First-principles data

Q: What does r2SCAN+SOC give for the (010) surface of ZrTiPt2Si2 (space group Pmc21) (14.9 Å film)?
A: The density of states within about 0.2 eV of the Fermi level is 0.539 states/eV per atom.

Q: What does HSE06 hybrid DFT give for tetragonal ScZrTe(101) (space group P4/nmm) (10.9 Å thin film)?
A: The density of states within about 0.2 eV of the Fermi level is 0.778 states/eV per atom.

Task: estimate the mBEEF result for SrGaN (space group P4/nmm).
Answer: density of states within about 0.2 eV of the Fermi level 0.169 states/eV per atom

Q: What does DFT (PBEsol) give for a (10-10)-cut slab of Y<sub>3</sub>PSe<sub>2</sub> (approximately 14 Å thick, {211} in cubic notation, with indium replacing the outermost yttrium)?
A: The density of states within about 0.2 eV of the Fermi level is 0.222 states/eV per atom.

Task: estimate the r2SCAN+SOC result for the (11-20) surface of BaZnGa (space group P63/mmc) (8.7 Å film).
Answer: density of states within about 0.2 eV of the Fermi level 0.969 states/eV per atom

Task: estimate the r2SCAN+SOC result for BaPt2GeBi (space group P21/m).
Answer: density of states within about 0.2 eV of the Fermi level 0.326 states/eV per atom

Q: What does r2SCAN+SOC give for tetragonal Y<sub>4</sub>NbN<sub>5</sub> (space group I4)?
A: The density of states within about 0.2 eV of the Fermi level is 0.283 states/eV per atom.

Q: What does SCAN+rVV10 give for the (100) surface of Y8Ag2Ga (space group C2/m) (8.4 Å film)?
A: The density of states within about 0.2 eV of the Fermi level is 1.131 states/eV per atom.